Computed values

initially bare monoclinic WO3(001), after adsorbing 5.5 HBr per nm², 1.08 nm² cell; r2SCAN+rVV10 (remark: from a provisional projection); average ICOHP of the H-O bonds for added H coordinated to 1 O: -8.03 eV; average covalent bond order ICOBI between H and O for newly added H bonded to 1 O: 0.64